Computed values

silicon, nickel substitutional, charge -1, spin 1/2, about Cs symmetry, nucleus: Si with 1 Ni at 2.23 Å and 3 Si at 2.31 to 2.40 Å, 2.23 Å from the atom with the most spin / hybrid DFT (HSE06) (remark: not the lowest state that a search found; the ground state is unsure) / net spin on the atom (in its Voronoi cell) -0.017 electrons / net s spin on the atom (in its PAW sphere) -0.004 electrons / net p spin on the atom (in its PAW sphere) -0.015 electrons / net d spin on the atom (in its PAW sphere) 0.003 electrons
4H-silicon carbide, nitrogen-vacancy pair (N_C–V_Si), 4H polytype, charge 0, spin 3/2, on the hexagonal site of C and the quasi-cubic site of Si, about Cs symmetry, nucleus: Si with 4 C at 1.85 to 1.89 Å, 1.85 Å from the atom with the most spin, mean of 4 alike / DD-PBE0 on HSE06 geometries (remark: a state with opposed spins is lower; not HSE06's ground state) / net spin on the atom (in its Voronoi cell) 0.013 electrons
baddeleyite-type hafnium oxide, gold incorporated on the hafnium sublattice, charge 0, spin 1/2, about C1 symmetry, nucleus: Hf with 7 O at 2.04 to 2.26 Å, 2.1 Å from the atom with the most spin / hybrid DFT (HSE06) (remark: this charge is never the stable one) / net spin on the atom (in its Voronoi cell) -0.007 electrons / net s spin on the atom (in its PAW sphere) -0.001 electrons / net p spin on the atom (in its PAW sphere) -0.001 electrons / net d spin on the atom (in its PAW sphere) -0.008 electrons